According to r2SCAN, the (110) surface plane of CsCl-type TiRu (6.5 Å thick film) has an average DOS within approximately ±0.2 eV of the Fermi level of 0.656 states/eV per atom.

According to PBEsol, ordered InSb0.25As0.75 [P-43m, No. 215] has a lattice constant a of 6.202 Å.

According to PBE, Hf3ZrAl12 [Amm2] (remark: doubtful: it relaxed to a cell whose proportions differ from the given one's by over 8%) has an E_f of -0.43 eV/atom.

At the GFN1-xTB (tight binding) level, a Si_B center (site 6 of 8) in B8N7P [Pm, No. 6] (doped with 6.25% silicon) (remark: doubtful: this method may have relaxed the cell to another structure than the given one) shows an average DOS within approximately ±0.4 eV of the Fermi level of 0.092 states/eV per atom.